Within PBEsol on HSE06 geometries, Ga_Al-Y_Al in wurtzite AlN (charge +1, spin 1/2, about C1 symmetry, nucleus: N with 4 Al at 1.85 to 1.91 Å, 2.79 Å from the atom with the most spin) is found to have an isotropic ¹⁴N hyperfine coupling a of 1.11 MHz, an axial ¹⁴N hyperfine coupling b (A∥ = a + 2b) of 3.45 MHz, a quadrupole coupling eQVzz/h of ¹⁴N of 0.14 MHz and a net spin on the atom (in its Voronoi cell) of 0.065 electrons.
A Rh_Si center in β-Si3N4 (charge -2, spin 3/2, about Cs symmetry, nucleus: N with 2 Si at 1.65 Å and 1 Rh at 2.07 Å, 2.07 Å from the atom with the most spin) was studied in r2SCAN on HSE06 geometries (remark: in a test radical the isotropic part was over 25% off the all-electron value), where its isotropic ¹⁴N hyperfine coupling a equals 13.6 MHz and its axial ¹⁴N hyperfine coupling b (A∥ = a + 2b) equals 1.18 MHz.